DFT results

| compound | symmetry | method | distance to the next valence band [eV] |
|---|---|---|---|
| Sr4TeS3 | R-3m | r2SCAN+rVV10 | 0.00 |
| B2CsH8Tl | R-3m | r2SCAN meta-GGA | 0.61 |
| γ-BaAlF5 | P21 | r2SCAN meta-GGA | 0.00 |
| Ag3NbTe2S2 | Cmm2 | r2SCAN+rVV10 | 0.01 |
| BaCa2P2 | P-3m1 | r2SCAN+rVV10 | 0.00 |
| BaCa2O12Y6 | P-6 | r2SCAN meta-GGA | 0.00 |
| Li5PaO5 | C2/m | r2SCAN meta-GGA | 0.09 |
| BLiNa2O3 | C2 | r2SCAN meta-GGA | 0.04 |
| Cs2Ge4O7 | P-3m1 | r2SCAN meta-GGA | 0.03 |
| AgAlMo2O8 | C2/c | r2SCAN meta-GGA | 0.00 |
| O5PaRbTi | C2/c | r2SCAN meta-GGA | 0.26 |
| K3O6PaSr2 | C2/m | r2SCAN meta-GGA | 0.00 |
| half-Heusler LiMgP | F-43m | r2SCAN meta-GGA | 0.00 |
| C5H5BrClN | Pca2_1 | r2SCAN+rVV10 | 0.00 |
| AcBeH5 | R-3c | r2SCAN meta-GGA | 1.29 |
| ordered CuTe0.5Se1.5 | Cc | r2SCAN meta-GGA | 0.00 |
| ordered Ba0.75Ca0.25Te | Cmmm | r2SCAN+rVV10 | 0.00 |
| Ag2AlSbSe4 | P1 | r2SCAN+rVV10 | 0.36 |
| Bi3HfNbO9 | P21 | r2SCAN meta-GGA | 0.04 |
| Er2Ge2O7 | P4_12_12 | r2SCAN meta-GGA | 0.00 |
| P4Sr5 | Cmce | r2SCAN+rVV10 | 0.33 |
| K3NaSn2O6 | C2/m | r2SCAN meta-GGA | 0.00 |
| BiF6Ga | R-3 | r2SCAN meta-GGA | 1.37 |
| AgBe2F6Tl | C2/c | r2SCAN meta-GGA | 0.00 |
| Br7Nb3S | P3m1 | r2SCAN+rVV10 | 0.00 |
| LiSr2TcO6 | P21/c | r2SCAN meta-GGA | 0.00 |
| MgS3Zr | P2_1/m | r2SCAN meta-GGA | 0.04 |
| CsPbNpO6 | Imma | r2SCAN meta-GGA | 0.01 |
| Br2Ca3Ge | Immm | r2SCAN+rVV10 | 0.95 |
| C22H28Br2N4O2PtS2 | P-1 | r2SCAN+rVV10 | 0.04 |
| C18H17ClN2O2 | P-1 | r2SCAN+rVV10 | 0.00 |
| Ba2In2O5 | Pmm2 | r2SCAN meta-GGA | 0.59 |